r2SCAN+rVV10 predicts that a surface Ir atom (bonded to 9 Ir, and to O of the adsorbate; 0.1 Å above the adsorbate-free surface's top heavy atom; one of 2 alike) beside intact adsorbed OH on clean Ir(111) (surface coverage 0.98 nm⁻²) has a d_min(Ir–Ir) of 2.68 Å, a d_max(Ir–Ir) of 2.79 Å and an iridium–oxygen bond distance to the adsorbate of 2.13 Å.